{"compound": "WMo", "space_group": "#65", "system": "(0 1 0) slab, 8.9 Å thick layer", "method": "vdW-DF", "remark": "doubtful: it includes the strain energy of another functional's geometry", "E_surf [J/m²]": 2.9}
{"compound": "RuNiAl2", "space_group": "P4/mmm", "system": "(110) surface, 12.6 Å film", "method": "r2SCAN meta-GGA", "remark": "doubtful: it includes the strain energy of another functional's geometry", "E_surf [J/m²]": 2.1}
{"compound": "dhcp aluminum", "space_group": "#194", "system": "(0001) slab, 16.4 Å thick layer", "method": "MACE-MPA-0 (machine-learned potential)", "E_surf [J/m²]": 0.7, "observed": "Al (fcc, Fm-3m): mean surface energy = 1.169 J/m² (polycrystal, ultrasonic measurement)"}
{"compound": "LiAlO2", "space_group": "P41212", "system": "(001) surface, 14.1 Å film", "method": "rigid-ion Morse (force field)", "E_surf [J/m²]": 2.0}
{"compound": "wurtzite boron phosphide", "space_group": "#186", "system": "(10-10) slab, 11.0 Å thick layer", "method": "PET-OMAD-S (machine-learned potential)", "E_surf [J/m²]": 1.7}
{"compound": "In5PAs4", "space_group": "#119", "system": "(1 0 0) slab, 8.7 Å thick layer", "method": "SevenNet-l3i5 (machine-learned potential)", "E_surf [J/m²]": 0.4}
{"compound": "rock salt indium monotelluride", "system": "(1 1 0) slab, 4.4 Å thick layer", "method": "revPBE+D3(BJ)", "remark": "doubtful", "E_surf [J/m²]": 0.5}
{"compound": "Pt4GeSi", "space_group": "#12", "system": "(1 0 0) slab, 13.3 Å thick layer", "method": "DFT (PBE)", "remark": "doubtful: it includes the strain energy of another functional's geometry", "E_surf [J/m²]": 1.3}